Calculated properties

When a Ga atom (bonded to 5 O; 3.99 Å from the defect) at an O vacancy holding one H (charge -1; as H on metal; the missing O was bonded to 3 Ga; nearest metals Ga at 1.6 Å, Ga at 1.6 Å, Ga at 2.1 Å, Ga at 3.3 Å and Ga at 3.4 Å) in amorphous Ga2O3 is calculated with HSE06 on r2SCAN geometries (remark: such values missed their lab check; a learned potential made the glass; metals trap two of the electrons, and in HSE06 such forms are almost never as stable as charge +1), the quadrupole interaction constant C_Q of the ⁷¹Ga nucleus is 14.1 MHz.

When one gold atom adsorbed on the bare (001) face of β-phase Mo2N is calculated with transition-state theory on r2SCAN+rVV10 with rev-vdW-DF2's prefactor (remark: this method missed its lab check on barriers; the slab's magnetism may be an artefact), the hopping rate per path in the easiest direction at 25 °C is 0.0018 s⁻¹, the hopping rate per path in the easiest direction at 100 °C is 2.0 s⁻¹, the hopping rate per path in the easiest direction at 250 °C is 6300 s⁻¹ and the hopping rate per path in the easiest direction at 400 °C is 540000 s⁻¹.